{"formula": "CaPt4Si12", "sg": "Im-3", "xc": "r2SCAN meta-GGA", "Ca 3d contribution to N(EF) in states per eV per Ca atom": 0.24, "Pt 5d contribution to N(EF) in states per eV per Pt atom": 0.14, "Si 3p contribution to N(EF) in states per eV per Si atom": 0.57}
{"formula": "monoclinic Ba2Ru2Si2C", "sg": "C2/m", "xc": "r2SCAN meta-GGA", "Ru–C nearest-neighbor distance [Å]": 1.87, "Ru–Si nearest-neighbor distance [Å]": 2.38, "Ba–C nearest-neighbor distance [Å]": 3.03}
{"formula": "tetragonal Ho5Tl3", "sg": "I4/mcm", "xc": "r2SCAN meta-GGA", "nearest-neighbour Tl–Tl distance [Å]": 3.04, "Ho–Tl nearest-neighbor distance [Å]": 3.10}
{"formula": "YNb2Si2", "sg": "I4/mmm", "xc": "r2SCAN meta-GGA", "optical reflectivity R at 450 nm [%]": 51, "optical reflectivity R at 550 nm [%]": 53, "optical reflectivity R at 633 nm [%]": 54, "optical reflectivity R at 650 nm [%]": 54}
{"formula": "monoclinic K3Bi2PuSe6", "sg": "C2/m", "xc": "r2SCAN+rVV10", "Pu–Se nearest-neighbor distance [Å]": 2.94, "Bi–Se nearest-neighbor distance [Å]": 2.96, "K–Se nearest-neighbor distance [Å]": 3.28}
{"formula": "orthorhombic Tb3ReO7", "sg": "Amm2", "xc": "r2SCAN meta-GGA", "zz component of the Re electric-field-gradient tensor in its principal axis system [×10²¹ V/m²]": -18.0, "asymmetry parameter of the electric field gradient at Re": 0.28, "Re quadrupolar coupling magnitude [MHz]": 843, "highest zero-field quadrupole resonance frequency of the Re nuclei [MHz]": 249}
{"formula": "monoclinic Ca3ScZr2As6", "sg": "C2/m", "xc": "r2SCAN meta-GGA", "mean atomic volume [A^3/atom]": 23.2}
{"formula": "rhombohedral NaLi2UCl6", "sg": "R3", "xc": "r2SCAN+U", "volume magnetization μ0M [T]": 0.15}
{"formula": "monoclinic Sr2Cu5F14", "sg": "C2/c", "xc": "r2SCAN+U", "mean Bader charge on strontium atoms [e]": 1.76, "mean Bader charge on copper atoms [e]": 1.43, "mean Bader charge on fluorine atoms [e]": -0.76}
{"formula": "monoclinic Rb4GeSiSe6", "sg": "Cm", "xc": "r2SCAN + SOC", "valence-band spin splitting [meV]": 0.00, "conduction-electron spin splitting [meV]": 0.00}
{"formula": "Ca2LaAu2", "sg": "P21/m", "xc": "r2SCAN meta-GGA", "plasma frequency ωp [eV]": 2.76, "Fermi velocity vF (rms) [×10⁵ m/s]": 3.54, "bulk resistivity × electron mean free path [×10⁻¹⁶ Ω m²]": 24.7, "minimum plasma frequency [eV]": 2.25, "highest plasma frequency ωp in any direction [eV]": 3.37, "resistivity scaling figure of merit ρλ for the best axis [×10⁻¹⁶ Ω m²]": 17.2}
{"formula": "rhombohedral Ag3SeF", "sg": "R3", "xc": "r2SCAN meta-GGA", "electron effective mass in the ab plane [mₑ]": 0.58, "electron effective mass along c [mₑ]": 0.37}
{"formula": "trigonal Tl2Al2Sb2O7", "sg": "P-3m1", "xc": "r2SCAN meta-GGA", "stiffness coefficient c11 [GPa]": 142, "stiffness coefficient c12 [GPa]": 62.1, "stiffness coefficient c13 [GPa]": 22.1, "stiffness coefficient c33 [GPa]": 48.5, "stiffness coefficient c44 [GPa]": 9.8, "stiffness coefficient c14 [GPa]": -1.9}
{"formula": "orthorhombic TiF3", "sg": "Cmmm", "xc": "r2SCAN+U shifted to the HSE06 gap", "n∞": 1.49, "high-frequency dielectric constant ε∞": 2.22, "optical constant n at 589 nm": 1.52, "static electronic birefringence": 0.016, "double refraction for 589 nm light": 0.030, "photon energy at which the direct absorption coefficient reaches 1 μm⁻¹ [eV]": 2.88}
{"formula": "orthorhombic Zn5Ga2Al2", "sg": "Imma", "xc": "r2SCAN meta-GGA", "Zn 3d contribution to N(EF) in states per eV per Zn atom": 0.012, "Ga 4s contribution to N(EF) in states per eV per Ga atom": 0.14, "Ga 4p contribution to N(EF) in states per eV per Ga atom": 0.30, "Al 3p contribution to N(EF) in states per eV per Al atom": 0.31}
{"formula": "orthorhombic BaSb2Se4", "sg": "Cmcm", "xc": "r2SCAN+rVV10", "energy spacing of the two uppermost valence bands [eV]": 0.24}